Simulation summary

Q: What does HSE06 on r2SCAN geometries give for a Zn atom (neighbours O at 1.94 and 1.97 Å; H at 1.64 Å; nearest metal Zn at 2.45 Å; 1.45 Å from the defect) at an O vacancy holding one H (charge 0; as H on metal; the missing O was bonded to 1 In and 2 Zn; nearest metals Zn at 1.5 Å, Zn at 2.2 Å, In at 2.3 Å, Ga at 3.0 Å and Zn at 3.4 Å) in low-density a-InGaZnO4 (ρ = 5.53 g/cm³) (remark: a learned potential made the glass; it may ionize in a larger cell; this form is never the stable one in HSE06)?
A: The net s spin on the atom (in its PAW sphere) is 0.036 electrons, the net p spin on the atom (in its PAW sphere) is 0.061 electrons and the net d spin on the atom (in its PAW sphere) is 0.017 electrons.